Calculated properties

r²SCAN run on Cs5Pt4In in I-4, no. 82 finished: E_f = -0.01 eV atom⁻¹
r2SCAN+rVV10 run on Cu3SF in P-1, no. 2 finished: net spin moment = 0.00 μ_B/atom
r²SCAN run on anti-Ruddlesden–Popper Ca4As2O finished: E_f = -1.95 eV atom⁻¹
r²SCAN run on ScFeAs2 in P3m1 finished: volume per atom = 21.2 Å^3/atom